Computed values

Task: estimate the r2SCAN result for CrOs$_{3}$B$_{8}$ [No. 194].
Answer: crystal density 11.27 g cm⁻³, signed distance to the hull of all other phases (positive above) -43 meV/atom, cohesive energy per atom 6.73 eV per atom and Fermi-level density of states 0.16 per eV per atom

Measurements on SiP (Cmc21) find a density of 2.4 g/cm³ (powder).
Task: estimate the r2SCAN+rVV10 result for SiP [R3m].
Answer: crystal density 2.38 g cm⁻³, signed distance to the hull of all other phases (positive above) -39 meV/atom and cohesive energy per atom 4.35 eV per atom

Task: estimate the r2SCAN+rVV10 result for PbBi$_{3}$ [No. 160] (no spin).
Answer: crystal density 10.18 g cm⁻³, cohesive energy per atom 2.64 eV per atom and Fermi-level density of states 0.592 per eV per atom

Q: What does PBEsol give for Nb$_{2}$In$_{7}$N [No. 166]?
A: The crystal density is 7.81 g cm⁻³, the signed distance to the hull of all other phases (positive above) is 72 meV/atom and the Fermi-level density of states is 0.48 per eV per atom.